Calculated properties

[DFT-r2SCAN] Cu1 Ga2 Ti6 (space group P-62m), Hf substituting for Ti (Hf(Ti)) (12-fold site), 1 in 18: electronic DOS in a window of about ±0.4 eV centered on the Fermi energy = 1.039 states/eV per atom
[DFT-PBEsol] Al1 Fe1 O6 Sr2 (space group P4/mmm), neutral Al vacancy (V(Al)), 40-atom cell (remark: doubtful): total spin magnetic moment of the cell = 10.39 μB
[DFT-r2SCAN] (110)-oriented Co2 Ni1 Rh1 surface (space group P4mm), 5.4 Å film: mean nearest-neighbour distance = 2.449 angstrom, separation of the film's two opposite outermost atomic planes = 3.843 angstrom, minimum distance between any two atoms = 2.382 angstrom
[DFT-r2SCAN] C2 Nb1 Ta1 (space group P-6m2), neutral interstitial C (C(i)), 32-atom cell, from the pure elements (remark: doubtful): ΔE_f = 3.1 eV